Calculations on a neutral vacant molybdenum site (Va_Mo) (site 2 of 4) in Mo4S7Te (space group Cm, no. 8) (vs. pure elements, 24 atoms/cell) with r2SCAN+D3(BJ) yield a ΔEf of 5.36 eV.
Calculations on ReWTaS6 (space group Cm, no. 8) with r²SCAN yield a calculated Eg^dir of 1.155 eV.